Calculated properties

We ran rev-vdW-DF2 on the reaction Mo((CH3)3CN)2(CH3NCH2)(N(CH3)2)* → Mo((CH3)3CN)2(N(CH3)2)* + CH3NCH2* on Mo/Si-terminated tetragonal MoSi2(110) (remark: the barrier may be too low, as DFT didn't follow the whole path) and found that its Mo-N distance in the transition state (breaking bond) is 3.35 Å, its magnitude of the transition state's imaginary frequency (rigid slab) is 60 cm-1, its net Bader charge on the adsorbate in the transition state is -0.76 e and its zero-point correction to the forward barrier is -0.01 eV.
We ran rev-vdW-DF2 on the reaction Mo(CH3NCH2)(N(CH3)2)* → Mo(N(CH3)2)* + CH3NCH2* on Si-terminated Mo3Si(110) precovered with 14.8 Si per nm² (1.35 nm² cell) (remark: the layer has a lower arrangement that the search missed; the saddle has no imaginary mode on a rigid slab) and found that its Mo-N distance in the transition state (breaking bond) is 3.62 Å, its net Bader charge on the adsorbate in the transition state is -1.05 e and its zero-point correction to the forward barrier is -0.04 eV.
We ran rev-vdW-DF2 on the reaction Mo(N(CH3)2)4(NH2)* → Mo(N(CH3)2)4* + NH2* on Mo/N-terminated β-Mo2N(001) and found that its Mo-N distance in the transition state (breaking bond) is 3.42 Å, its magnitude of the transition state's imaginary frequency (rigid slab) is 75 cm-1, its net Bader charge on the adsorbate in the transition state is -1.19 e and its zero-point correction to the forward barrier is -0.07 eV.